hexagonal antiperovskite Ba$_3$SbN / r2SCAN+rVV10 / bulk modulus K: 31 GPa